Ni6AuHg [P-6m2, no. 187], biaxially strained by +0.75% in the (11-20) plane
functional: PET-OMat-S (machine-learned potential)
strain energy: 0.943 meV/atom
average of the two in-plane principal stresses (tension taken as positive): 1.626 GPa